Calculated properties

1. α-cristobalite SiO2(101) surface with 4.9 NH2/nm², band of the Si-N stretch of NH2 bonded to Si (mixed with the motion of the slab's own bonds; 3 modes per cell) at the reacting site before the step N-H* + Hf(NEtMe)4 → N-Hf(NEtMe)3* + HNEtMe, 1.6 nm² supercell: PBEsol (remark: not checked against measurements; one of several forms of this termination; rough, from few k-points) infrared intensity (per cell, summed over both in-plane directions) 75 km/mol
2. a Si dangling bond (backed by one Ge, one O and one Si) with added H near the interface of HfO2/SiO2 on Si0.5Ge0.5(001) strained to Si, 0.4 Å into the Si0.5Ge0.5 from interface 4, the lower (001) face of Si0.5Ge0.5 against SiO2: HSE06 (remark: one site in one model; a lower structure may be missing; includes a wider rearrangement of the stack; this method missed its lab check) binding energy (positive if bound) relative to interstitial H 6.7 Å into the Si0.5Ge0.5 (Fermi level at the VBM of Si0.5Ge0.5) 2.59 eV
3. substrate-free Hf0.5Zr0.5O2 film with a thickness of 12 cation layers, cut parallel to the (011) plane of the polar Pca21 crystal, spontaneous polarization along c, Hf and Zr on alternating atomic planes, 1 F⁻ per 37 Å² added at the positive surface with an equal number of O exchanged for F at the negative one: one-shot HSE06 on r2SCAN+rVV10 orbitals and geometries (remark: not checked against measurements; the k-mesh can miss a band edge) electron affinity (from the bulk band edge, polarization's positive face) 3.65 eV, electron affinity (from the bulk band edge, polarization's negative face) 1.46 eV
4. Ta(HCl)(NH)Cl2* decomposition to Ta(NH)Cl2* and HCl* over the N-terminated (10-11) facet of epsilon-TaN: harmonic transition-state theory on optB88-vdW//rev-vdW-DF2 (remark: the same calculation in rev-vdW-DF2 missed its lab check on barriers; a reactant or product has no intact minimum) log10 of the forward rate constant in s⁻¹ (200 °C) 6.1, log10 of the forward rate constant in s⁻¹ (300 °C) 7.2, log10 of the forward rate constant in s⁻¹ (400 °C) 8.0
5. amorphous 1:2:1 indium-gallium-zinc oxide, O atom (bonded to 1 In and 2 Ga; 3.06 Å from the defect) at an O vacancy holding one H (charge +1; as H on metal; the missing O was bonded to 1 In, 2 Ga and 1 Zn; nearest metals Zn at 1.9 Å, In at 2.0 Å, Ga at 2.4 Å, Ga at 2.9 Å and Ga at 3.2 Å): r2SCAN (remark: such values missed their lab check; a learned potential made the glass; includes a lasting rearrangement of the glass) quadrupole coupling C_Q of ¹⁷O 5.78 MHz, field-gradient asymmetry η 0.28
6. α-AlF3(01-12) with one extra AlF3 formula unit, ligand transfer F* + Hacac → acac* + HF, which hands acac to the added Al atom (originally bonded to 5 F), surface unit cell of 1.92 nm²: r2SCAN+rVV10 (remark: not checked against measurements) adsorption energy before reaction (negative if bound) -2.33 eV, reaction energy (from the separated reactants to the separated products) -0.65 eV, reaction energy (from the separated reactants to the adsorbed products, before desorption) -1.54 eV, desorption energy of the gaseous product 0.89 eV, reaction energy (from the separated reactants to the separated products, in the surface's lowest form found) -0.80 eV
7. amorphous HfO2 with 6.7 OH groups/nm², surface Hf atom (bonded to 6 O, and to Cl of the adsorbate; 3.1 Å below the adsorbate-free surface's top heavy atom) beside intact adsorbed HfCl4, coverage 0.84 × 10¹⁴ cm⁻²: HSE06 ΔSCF on r2SCAN+rVV10 geometries (remark: its lab check passed, but had no case like this; one small patch, and a learned potential made the glass; its calibration, in a metal, may not carry over; less sure for a transition metal in a compound) core-level Hf 4f7/2 binding energy (from the vacuum level of the adsorbate-free surface, calibrated to one measured line) 21.09 eV
8. the gas-phase ion-pair formation e⁻ + Zr(OEt)2 → Zr(OEt)⁺ + OEt⁻ + e⁻: ωB97M-V//ωB97X-D3(BJ) (remark: not checked against measurements; a ground state's spin is unsure; spin-contaminated) thermochemical threshold energy at 0 K 9.23 eV
9. gaseous diiodosilane (SiH2I2), Si atom (bonded to 2 H and 2 I), isolated molecule: PBEsol ΔSCF on r2SCAN+rVV10 geometries core-level Si 2p3/2 binding energy (from the vacuum level, calibrated to one measured line) 107.97 eV, core-level Si 2p3/2 binding-energy shift (relative to Si bonded to 4 H in gaseous SiH4) 0.87 eV
10. Sc-doped wurtzite GaN with Sc on 50% of cation sites, biaxially strained (-3%) (0001) film, single Ga24Sc24N48 SQS, coherent polarization reversal through the layered hexagonal phase: r2SCAN+rVV10 (remark: this method missed its lab check; real films switch at far lower fields) intrinsic coercive field from the path's steepest slope (forward) 26.9 MV/cm, intrinsic coercive field from the path's steepest slope (backward) 26.4 MV/cm
11. isolated Hf⁰–Bi⁰ atom pair, zero of energy at infinitely separated atoms, lowest electronic state obtained: scalar-relativistic Hartree-Fock (remark: not checked against measurements) interaction energy (1 Å apart) 352.6 eV, interaction energy (1.1 Å apart) 229.4 eV
12. the reaction SiIOCH3* → SiOCH3* + I* on Si-terminated NbSi2(10-12): harmonic transition-state theory on RPBE//rev-vdW-DF2 log10 of the backward rate constant in s⁻¹ (300 °C, per site at unit coverages) 2.3